{"compound": "cubic nickel", "space_group": "#225", "system": "S(i) migration, ferromagnetically ordered", "method": "RPBE", "remark": "not checked against measurements", "migration barrier for 3D diffusion without ZPE correction [eV]": 1.09, "E_m (3D diffusion, with ZPE) [eV]": 1.07}